Computed values

Crystal & Case & Theory & Remark & Shortest bond length Hf-O [Å] & Longest bond length Hf-O [Å] \\
\hline
hydroxylated (-111) face of monoclinic-phase HfO$_{2}$ bearing 2.3 terminal and 2.3 bridging OH groups per square nanometer & surface Hf atom (bonded to 7 O; 1.8 Å below the adsorbate-free surface's top heavy atom) beside reacted HBr (split into Br (on Hf) and H (on O)), coverage 0.76 per nm² & r2SCAN+rVV10 & other products may be lower & 2.05 & 2.29 \\